DFT results

Q: What does DFT-r2SCAN give for interstitial He in Lu2ReAl3 (space group P63/mmc)?
A: The net cell magnetic moment change ΔM for one added He atom is 0.00 μB.